Calculated properties

Calculations on a vacuum-separated ZrO2 (101) slab containing 8 cation planes and constructed from the non-centrosymmetric orthorhombic structure (space group Pca2_1) (polar axis c, in-plane lattice relaxed, with areas as cut, with 1 × (OH⁻ added on the positive face and H⁺ added on the negative face) per 37 Å² cell) with PBEsol on r2SCAN+rVV10 geometries (remark: not checked against measurements; rough, as the bare film leaves this phase) yield a H2O adsorption energy per pair of charges placed on the faces, relative to the clean slab (negative if exothermic) of -2.835 eV.
With r2SCAN+rVV10, we obtain for a vacuum-separated Hf0.5Zr0.5O2 (011) slab containing 8 cation planes and constructed from the non-centrosymmetric orthorhombic structure (space group Pca2_1) (polar axis along c, alternating Hf and Zr planes, 1 H2O adsorbed per 37 Å² surface cell on each side) (remark: this method missed its lab check; includes the effect of the field from its faces' net charge; it may have no barrier to the lower form; rough, as the bare film leaves this phase; only metastable) an average adsorption energy E_ads per H2O molecule, referenced to the clean slab (negative if favourable) of -1.226 eV.
Calculations on a slab model of the tetragonal HfO2 (100) surface (P42/nmc, free-standing, 8 cation layers) (planes indexed using lattice constants 3.6, 3.6, 5.2 Å, after adsorption of 1 H2O on each face of the 37 Å² cell) with LDA on r2SCAN+rVV10 geometries (remark: the same calculation in r2SCAN+rVV10 missed its lab check; it may have no barrier to the lower form; rough, as the bare film leaves this phase; only metastable) yield an average adsorption energy E_ads per H2O molecule, referenced to the clean slab (negative if favourable) of -1.663 eV.